DFT results

Ni$_3$Pd$_4$ (R$\bar{3}$m) | DFT (r2SCAN) | largest atomic magnetic moment 1.11 Bohr magnetons | μ$_{0M}$ 0.00 T | absolute DOS spin polarization at E$_F$ 0.00 % | min(E$_{non}$-FM) − E$_{FM}$ -5 meV per magnetic atom
zinc-blende magnesium sulfide | r2SCAN+rVV10 | average sound velocity v$_m$ 3.48 km s⁻¹ | highest acoustic velocity v$_{max}$ over all propagation directions 7.04 km s⁻¹ | lowest elastic wave velocity along any direction 2.29 km s⁻¹ | longitudinal acoustic impedance of the polycrystalline aggregate 13.6 MRayl | Cahill's glass limit of the phonon thermal conductivity at room temperature 0.79 W/m-K
chromium(II,III) fluoride (Cr$_2$F$_5$) (C2/c) | r2SCAN+U, by a search for non-collinear orders | total magnetization from a noncollinear calculation 0.00 μB per formula unit
B$_2$Na$_2$O$_{10}$TeY$_2$ (P2$_1$/c) | r2SCAN+rVV10 | shear modulus 47 GPa | modulus of elasticity 123 GPa
N$_2$O$_3$Zr$_8$ (R$\bar{3}$m) | DFT (r2SCAN) | r2SCAN electron-phonon resistivity at room temperature in the lowest-resistivity direction 88.55 μΩ·cm | r2SCAN electrical resistivity anisotropy ratio (max/min) 1.60 | phonon contribution to the resistivity at 77 K (Ziman formula, r2SCAN meta-GGA) 16.46 μΩ·cm | temperature coefficient of the phonon-limited resistivity at room temperature 0.386 % per K | electron transport lifetime τ$_{tr}$ at room temperature (Drude model, r2SCAN) 7.8 fs | ħω_p (r²SCAN) 2.31 eV
Gd$_2$O$_{15}$W$_4$ (P$\bar{1}$) | HSE06, on the structure from r2SCAN+U+rVV10, of the electrons alone, at long wavelengths | n 1.928 | birefringence Δn 0.101
BaSSe$_2$ (P$\bar{4}$2$_1$m) | hybrid DFT (HSE06) | calculated E$_g$^dir 2.00 eV
ThHf2Co9 (R-3m), u: 10.0, j: 1.2, double counting: fixed, bands: r2scan, kelvin: 600 | r2SCAN+DMFT at 600 K with U = 10 eV, J = 1.2 eV and a fixed double counting | relative resistivity variation (assumed scattering rate 1/τ → 0.1/τ) 34 % | paramagnetic-state electron thermal conductivity at 600 K from dynamical mean-field theory 16.3 W/m-K
kermesite (Sb2OS2) (P-1), (10-1) surface | r2SCAN+rVV10 | γ$_{surf}$ 0.20 J/m^2
pyrite-type CdS$_2$ (Pa$\bar{3}$) | r2SCAN+rVV10 | maximum M$_2$ (longitudinal acoustic mode) 4.12 10⁻¹⁵ s³/kg | highest value of the Brillouin figure n⁷p²/(ρv) 174 10⁻⁹ m² s/kg | pressure coefficient of the mean refractive index 4.40 10⁻³ per GPa | maximum stress-optic coefficient 13.23 per TPa
CsMgS$_3$Sc (Cmcm) | DFT (r2SCAN) | lattice thermal conductivity along the most conductive direction at room temperature (BTE, r2SCAN) 3.22 W/m-K
Fe$_3$Zr (R$\bar{3}$m) | DFT (r2SCAN) | K$_0$ 152 GPa
IrO$_6$Y$_3$(21$\bar{3}$1) slab (R$\bar{3}$) | DFT (r2SCAN) | γ$_{surf}$ 1.31 J/m^2
F$_2$OPb$_2$ (P4$_2$/nmc), gap: HSE06, wavelength: 589, thickness: 500 | r2SCAN with spin-orbit coupling, by independent particles and with the shift to HSE06's gap, at long wavelengths | static refractive index (independent-particle approximation with spin-orbit coupling) 2.03 | static-limit birefringence Δn(0) at the independent-particle level (SOC included) 0.034
NaCl-type barium oxide | a model fitted to full electron-phonon transport (PBEsol, on bands fitted to HSE06's) | n-type PF_max (averaged over directions, model fitted to full electron-phonon matrix elements) 5.9 μW/(cm K²)
BiSiTe$_3$ (P$\bar{3}$1m) | r2SCAN+rVV10 | net spin moment 0.00 Bohr magnetons per atom
orthorhombic Tb$_4$Ni$_3$Rh (Pmm2) | DFT (r2SCAN) | shear modulus 21 GPa | modulus of elasticity 59 GPa
CdClSbSe$_2$ (Pnma) | r2SCAN+rVV10 | formation energy per atom -0.72 eV/atom
ErNiRu (Imma) | DFT (r2SCAN) | K$_0$ 160 GPa
AlCHf$_3$ (Cmcm) | r2SCAN, from the optical spectrum | ω$_p$,intra 4.17 eV
hexagonal gallium phosphide | hybrid DFT (HSE06) | HSE06 lattice thermal conductivity in the a direction at room temperature from the phonon BTE 116.26 W/m-K | b-axis lattice thermal conductivity at room temperature (HSE06, phonon BTE) 116.26 W/m-K | component of the lattice thermal conductivity tensor along c at room temperature (DFT-HSE06, BTE) 109.28 W/m-K | MFP below which phonons contribute 50% of κ$_{lat}$ at room temperature (HSE06, BTE) 1182.2 nm | isotopically pure mean κ$_L$ at room temperature (HSE06, BTE) 125.85 W/m-K | HSE06-BTE ratio of four-phonon to total scattering for heat-conducting modes at room temperature 19.6 % [measured: GaP (F-43m): thermal conductivity = 0.8 W/(cm K); GaP (cubic, F-43m): thermal conductivity = 75.2 W/(m K) (298 K)]
Ca$_3$SSe$_2$ (Cc) | r2SCAN+rVV10 | r2SCAN phonon thermal conductivity in the a direction at room temperature from Boltzmann transport theory 3.07 W/m-K | lattice thermal conductivity along the b axis at room temperature (BTE, r2SCAN) 2.68 W/m-K | lattice thermal conductivity along the c axis at room temperature (BTE, r2SCAN) 3.08 W/m-K | Λ at κ$_{cum}$/κ$_L$ = 0.5 (r2SCAN phonon BTE, 300 K) 15.9 nm | average LTC at room temperature excluding isotope scattering, from r2SCAN Boltzmann transport calculations 2.96 W/m-K | relative weight of four-phonon processes in the scattering of heat-conducting phonons at room temperature (r2SCAN Boltzmann transport) 9.6 %
Hf2Ge (I4/mcm) | G0W0@r2SCAN | G0W0 quasiparticle lifetime of electrons 2 eV above the Fermi level 8.9 fs | single-shot GW inelastic MFP of excited electrons at 2 eV 3.6 nm | single-shot GW inelastic MFP of excited electrons at 5 eV 0.7 nm | G0W0 hole lifetime at 2 eV 5.2 fs | hot-hole inelastic mean free path λ$_h$ at 2 eV from one-shot GW 2.2 nm
Li5VSi2O8 (C2) | r2SCAN+U | ρ$_{calc}$ 2.67 g/cm^3 | formation energy with respect to competing phases 57 meV/atom
hafnium oxysulfide (HfOS) (P2$_1$3) | r2SCANh (remark: without LO-TO splitting) | ω$_{max}$(Γ) 604 1/cm
MgNi$_4$Sc$_3$ (R$\bar{3}$m) | G0W0@r2SCAN | G0W0 quasiparticle lifetime of electrons 2 eV above the Fermi level 6.7 fs | single-shot GW inelastic MFP of excited electrons at 2 eV 1.3 nm | single-shot GW inelastic MFP of excited electrons at 5 eV 0.5 nm | G0W0 hole lifetime at 2 eV 4.9 fs | hot-hole inelastic mean free path λ$_h$ at 2 eV from one-shot GW 0.5 nm
YAlC (Cmcm) | DFT (r2SCAN) | r2SCAN product λ⟨ω²⟩ of EPC constant and mean square phonon frequency 347 meV² | logarithmic average phonon frequency ω$_{log}$ in r2SCAN 32.1 meV
C$_3$TiV$_2$ (C2/m) | DFT (r2SCAN) | ρ$_{calc}$ 5.55 g/cm^3 | formation energy with respect to competing phases 44 meV/atom | atomization energy per atom 6.83 eV/atom | density of states at the Fermi level 0.46 per eV per atom
BaAuO2 (C2/m) | HSE06, on the structure from r2SCAN | ε$_∞$ (HSE06) 4.90
Ho$_3$S$_4$ (Cmmm) | isotropic Eliashberg theory in r2SCAN | T$_c$ (iso. Eliashberg, r2SCAN) 0.0 K
CaZr4O9 (P4/n) | hybrid DFT (HSE06) | calculated E$_g$^dir 5.54 eV | calculated energy gap including spin-orbit interaction 5.28 eV | ρ$_{calc}$ 5.41 g/cm^3 | formation energy with respect to competing phases 61 meV/atom
CuTaS3 (Pnma) | DFT (r2SCAN) | net spin moment 0.00 Bohr magnetons per atom